{"formula": "AgHfZn₂", "sg": "#225", "case": "on the lattice of LaAgZn2", "xc": "r²SCAN", "K_0 [GPa]": 27}
{"formula": "Nb₄Ti", "sg": "#87", "xc": "PBEsol", "volume [Å^3/atom]": 17.3}
{"formula": "InNiO₆Sc₂", "sg": "#146", "xc": "HSE12s", "calculated band gap E_g [eV]": 0.00}
{"formula": "CuSbSn", "sg": "#156", "xc": "LDA", "N(E) within ~0.2 eV of E_F [states/eV per atom]": 0.419, "mean magnitude of the group velocity on the Fermi surface [10⁵ m/s]": 10.36}